DFT results

According to ωB97M-V/SMD//B3LYP-D4 with no outer waters, [Co(OH)₃(H₂O)₃] in aqueous solution (octahedral coordination, spin singlet) has an IAO-derived charge on the cobalt atom of 1.44 e, an average IAO charge per hydroxide ligand of -0.61 e, an IAO charge per coordinated H2O (avg.) of 0.13 e and a highest IAO charge on any H atom of 0.435 e.